Computed values

| Formula | Space group | Theory | Formation energy [eV per atom] |
|---|---|---|---|
| NiMnSe2 | No. 115 | r2SCAN+rVV10 | -0.5 |
| CaYPuO6 | No. 163 | r2SCAN meta-GGA | -3.0 |
| CuNpCl6 | No. 12 | r2SCAN+U+rVV10 | -1.6 |
| Y3PtSn2 | Pnma | r2SCAN meta-GGA | -1.0 |